Calculated properties

Calculations on a surface Zn atom (bonded to 3 O, and to 2 O of the adsorbate; level with the adsorbate-free surface's top heavy atom) beside reacted acetylacetone (enol) (split into C5H7O2 (on Zn) and H (on O)) on clean (10-10) surface of wurtzite ZnO (coverage 0.75 per nm²) with r²SCAN on r²SCAN+rVV10 geometries (remark: other products may be lower) yield a Bader charge on Zn in the ground state of 1.35 e and a Bader charge on Zn in the core-hole state, including the charge of the hole of 1.95 e.